RbSmS2 (0001)/SrCN2 (01-12) stack; r2SCAN+rVV10; work of separation 0.179 J/m²; shortest distance across 3.03 Å; interface dipole -0.309 eV
Mg (0001)/Mo (110) stack; r2SCAN+rVV10; work of separation 2.65 J/m²; shortest distance across 2.72 Å; contact potential -0.848 eV
Hf (0001)/GaP (110) stack; r2SCAN+rVV10 (remark: this method failed a lab check: work of separation); work of separation 2.86 J/m²
Al (100)/Ca2PI (10-14) stack, coincidence cell 4; r2SCAN+rVV10 (remark: this method failed a lab check: work of separation); work of separation 0.791 J/m²
Ta (110)/Cr3C2 (001) stack; r2SCAN+rVV10; work of separation 5.75 J/m²; shortest distance across 2.30 Å; contact potential 0.203 eV
ZnSe (100)/SrO (100) stack; r2SCAN+rVV10; work of separation 0.860 J/m²; shortest distance across 1.94 Å; interface dipole 2.62 eV
P4/mcc NbTe4(100) on P42/mnm CrO2(110); r2SCAN+rVV10; work of separation 0.843 J/m²; shortest distance across 1.99 Å; contact potential -1.23 eV
BiOCl (001)/WSe2 (0001) stack; r2SCAN+rVV10; work of separation 0.268 J/m²; shortest distance across 3.53 Å; interface dipole -0.00723 eV